DFT results

formula & space group & case & functional & remark & surface energy γ [J/m^2] \\
\hline
RuCo3 & P-3m1 & (10-10) surface, 8.9 Å film & DFT (r2SCAN) & - & 2.20 \\
InAuZrTe$_{3}$ & Cmcm & (010) surface plane, d$_{slab}$ = 14.9 Å & PET-OMat-S (machine-learned potential) & - & 0.05 \\
Y$_{2}$OS$_{2}$ & P2$_{1}$/c & (001) surface plane, d$_{slab}$ = 6.7 Å & hybrid DFT (HSE06) & - & 0.78 \\
rock-salt SrS & - & (110) surface plane, d$_{slab}$ = 6.3 Å & MACE-MPA-0 (machine-learned potential) & - & 0.86 \\
TiGeO$_{4}$ & C2/m & (100) surface plane, d$_{slab}$ = 14.0 Å & DFT (r2SCAN) & - & 1.29 \\
Fe2Pt2Ni3 & C2/m & (100) surface, 12.2 Å film & BEEF-vdW & doubtful: it includes the strain energy of another functional's geometry & 2.16 \\
RhNi$_{4}$ & I4/m & (110) surface plane, d$_{slab}$ = 7.9 Å & DFT (r2SCAN) & - & 2.58 \\
NbRhAl$_{2}$ & P4/mmm & (110) surface plane, d$_{slab}$ = 4.1 Å & hybrid DFT (HSE06) & doubtful: it includes the strain energy of another functional's geometry & 1.89 \\
AgNO$_{3}$ & P2$_{1}$2$_{1}$2 & (001) surface plane, d$_{slab}$ = 10.2 Å & DFT-LDA & doubtful: it includes the strain energy of another functional's geometry & 0.34 \\
YCuO$_{3}$ & Pnma & (100) surface plane, d$_{slab}$ = 12.4 Å & MACE-MPA-0 (machine-learned potential) & - & 0.92 \\
Ti$_{2}$PdCu$_{2}$Zn$_{2}$ & R$\bar{3}$m & (10$\bar{1}$1) surface plane, d$_{slab}$ = 7.2 Å & DFT (PBEsol) & - & 2.16 \\
LaAl$_{2}$C$_{2}$ & P$\bar{3}$m1 & (10$\bar{1}$1) surface plane, d$_{slab}$ = 5.5 Å & vdW-DF3-opt1 & doubtful: it includes the strain energy of another functional's geometry & 1.47 \\